DFT results

Q: What does optB88-vdW//rev-vdW-DF2 give for adsorbed SiCl3F on the Si termination of C49-TiSi2(021) (indexed with a < c < b) (remark: the same calculation in rev-vdW-DF2 missed its lab check)?
A: The E_ads (negative if bound) is -0.44 eV and the ΔEf [HF(g)/SiH4(g)/HCl(g)/H2(g) reference] is -4.21 eV.

Q: What does scalar-relativistic Hartree-Fock give for the isolated neutral Co–Nb diatomic system (lowest electronic state found, relative to the separated-atom limit) (remark: not checked against measurements)?
A: The interaction energy at a separation of 2 Å is 2.670 eV.

Task: estimate the r²SCAN+rVV10 result for iodoethane adsorbed on bare W(110) (1.13 nm² cell).
Answer: molecular adsorption energy (negative if bound) -1.55 eV

Q: What does LAK on r²SCAN geometries give for SiGe:B (F-43m, N_B = 2.2×10²⁰ cm⁻³, 0.926% of Si sites) (ordered alloy, neutral dopants in a periodic supercell, undoped r2SCAN lattice parameters, without SOC) (remark: the same calculation in HSE06 missed its lab check)?
A: The optical effective mass of holes m*_opt is 0.306 m0 and the plasma energy Ep without background dielectric screening is 0.989 eV.